transition-state theory on rev-vdW-DF2//r2SCAN+rVV10 gives the reaction O-H* + Ru(EtCp)2 → O-Ru(EtCp)* + EtCpH (Ru(EtCp)2 = bis(ethylcyclopentadienyl)ruthenium) at a full inhibitor layer of (dimethylamino)dimethyl(3,3,3-trifluoropropyl)silane (bound by SiMe2(C2H4CF3)(NMe2) + H* → SiC5H10F3* + C2H7N; 0.7 per nm²) on methylated amorphous SiO2 (a model of SiOCH), with 2.8 Si-CH3 and 1.4 OH per nm² (1.45 nm² cell, gas at 10 Pa) (remark: not checked against measurements; an unconfirmed saddle; includes a rearrangement of the surface; one patch of a glass that a learned potential made; the slab may have a lower form; with estimated vibrations) a log10(r<sub>net</sub> / s⁻¹) per site at 150 °C, competing reactions neglected of -24.8, a log10(r<sub>net</sub> / s⁻¹) per site at 250 °C, competing reactions neglected of -19.5 and a log10(r<sub>net</sub> / s⁻¹) per site at 350 °C, competing reactions neglected of -16.2.

transition-state theory on rev-vdW-DF2//r2SCAN+rVV10 gives the reaction O-[C3H9Si]* + Hf(MeCp)2Me(OMe) → O-Hf(MeCp)2(OMe)* + [C3H9Si]Me (Hf(MeCp)2Me(OMe) = methoxo(methyl)bis(methylcyclopentadienyl)hafnium) at a full inhibitor layer of (dimethylamino)trimethylsilane (bound by SiMe3(NMe2) + H* → SiC3H9* + C2H7N; 2.5 per nm²) on a-HfO<sub>2</sub> with a surface OH coverage of 6.7 per nm² (1.19 nm² surface unit cell, gas-phase pressure of 10 Pa) (remark: not checked against measurements; a higher saddle may lie on the way; a spectator ligand has slipped on or left its metal; an unconfirmed saddle; one patch of a glass that a learned potential made; with estimated vibrations) a log10(r<sub>net</sub> / s⁻¹) per site at 150 °C, competing reactions neglected of -40.1, a log10(r<sub>net</sub> / s⁻¹) per site at 250 °C, competing reactions neglected of -33.2 and a log10(r<sub>net</sub> / s⁻¹) per site at 350 °C, competing reactions neglected of -28.5.

transition-state theory on rev-vdW-DF2//r2SCAN+rVV10 gives the reaction Mo(CO)6 → Mo(CO)5* + CO at a full inhibitor layer of 1,2,4-triazole (bound by triazole + NH2* → C2H2N3* + NH3; 3.4 per nm²), less one molecule per cell, on a-Si<sub>3</sub>N<sub>4</sub> with 4.3 NH<sub>2</sub>/nm² and 4.3 NH/nm² (1.16 nm² surface unit cell, gas-phase pressure of 10 Pa) (remark: not checked against measurements; its edge-sharing tetrahedra may be unusually reactive; one patch of a glass that a learned potential made; the slab has a lower form; with estimated vibrations) a log10(r<sub>net</sub> / s⁻¹) per site at 150 °C, competing reactions neglected of -13.4, a log10(r<sub>net</sub> / s⁻¹) per site at 250 °C, competing reactions neglected of -10.9 and a log10(r<sub>net</sub> / s⁻¹) per site at 350 °C, competing reactions neglected of -9.2.

transition-state theory on rev-vdW-DF2//r2SCAN+rVV10 predicts that the reaction SiH(NMe2)3 → Si(NMe2)3* + H* (SiH(NMe2)3 = tris(dimethylamino)silane) at a full inhibitor layer of aniline (bound by aniline → C6H6N* + ½ H2; 1.9 per nm²) on bare (0001) face of ruthenium (1.57 nm² surface unit cell, gas-phase pressure of 10 Pa) (remark: not checked against measurements; assumes that the H is carried off; from a constrained structure, not a true saddle; with estimated vibrations) has a log10(r<sub>net</sub> / s⁻¹) per site at 150 °C, competing reactions neglected of 1.0, a log10(r<sub>net</sub> / s⁻¹) per site at 250 °C, competing reactions neglected of 0.0 and a log10(r<sub>net</sub> / s⁻¹) per site at 350 °C, competing reactions neglected of -0.6.

transition-state theory on rev-vdW-DF2//r2SCAN+rVV10 gives the reaction MeSH → CH3S* + H* (by C-H scission; MeSH = methanethiol) on bare (110) face of tungsten (1.13 nm² surface unit cell, gas-phase pressure of 10 Pa) (remark: this method missed its lab check on sticking probabilities; assumes that the H is carried off; with estimated vibrations) a log10(r<sub>net</sub> / s⁻¹) per site at 150 °C, competing reactions neglected of 4.5, a log10(r<sub>net</sub> / s⁻¹) per site at 250 °C, competing reactions neglected of 4.5, a log10(r<sub>net</sub> / s⁻¹) per site at 350 °C, competing reactions neglected of 4.5 and a log10(r<sub>net</sub> / s⁻¹) per site at 450 °C, competing reactions neglected of 4.4.